Computed values

At the GGA-PBEsol level, tetragonal SrAuP (space group I-4m2, #119) shows a mean atomic volume of 22.6 Å3/atom.